Lu-substituted wurtzite GaN (4.17% cation-site substitution), zero pressure, one Ga46Lu2N48 SQS
functional: HSE06
remark: not checked against measurements
a lattice parameter: 3.207 Å
c-axis length: 5.198 Å